| Compound | Space group | Theory | Result |
|---|---|---|---|
| ScOF (011) | Fddd, orthorhombic | r²SCAN | surface formation energy 0.90 J/m^2 |
| ZnTe with 20% MgTe, doped with 10^18 cm⁻³ Li, grown at 800 °C with anion share 1 and 10^−1 bar of hydrogen, annealed at 500 °C | - | r2SCAN | log10 of the solid solubility limit in atoms/cm³ 20.46; dopant supersaturation -0.807 eV |